Calculated properties

PET-OMat-S (machine-learned potential) run on Hf3Ti4N7 (Immm, no. 71) finished: G_Hill = 142.9 GPa, E_VRH = 360.9 GPa, Poisson's ratio from the Hill-averaged bulk and shear moduli = 0.262, polycrystalline P-wave velocity = 6.934 km/s, aggregate shear-wave velocity V_S = 3.937 km/s, Debye temperature from elastic wave velocities = 593.0 K
PBE run on CsFe2Pb9 (P6/mmm, no. 191) finished: volume per atom = 31.4 Å3/atom
PBE run on Al2TaNbO8 (I-4, no. 82) finished: CBM effective mass = 3.03 m0
PBEsol run on LaCuGe (P6_3/mmc, no. 194) finished: volume per atom = 21.2 Å3/atom